DFT results

| formula | symmetry | case | functional | remark | ionization potential (IP) [eV] |
|---|---|---|---|---|---|
| ZrSnS$_2$Se$_2$ | C2/m | atomically thin sheet, 2L | r²SCAN+D3(BJ) | - | 6.49 |
| (100)-oriented antimony oxysulfide surface | Cmc2$_1$ | 5.8 Å slab | WC | doubtful: the cells may differ in a second way, such as a distortion that only some of them made, so their differences needn't come from the stated change | 5.20 |
| cesium sodium cadmium antimonide (CsNaCd$_2$Sb$_2$) | P-3m1 | (11-20) slab, 12.1 Å slab | r²SCAN+D3(BJ)-ATM | - | 3.74 |
| calcium silver sulfide (CaAg$_2$S$_2$) | P-3m1 | (11-20) slab, 6.2 Å slab | HISS | - | 5.59 |
| gallium aluminum telluride (GaAl$_2$Te$_3$) | C2/m | atomically thin sheet, 1-layer slab | DFT (LDA) | - | 4.97 |
| (010)-oriented ordered Mg$_{0.5}$Zn$_{0.5}$S surface | Pmc2$_1$ | 20.3 Å slab | DFT-r2SCAN | - | 6.29 |
| (10-10)-oriented potassium bismuth sulfide surface | P-3m1 | 14.0 Å slab | DFT-HSE06 | - | 5.53 |
| Hf4S7Se | Cm | sheet, 1 layer | r²SCAN+rVV10 | - | 6.49 |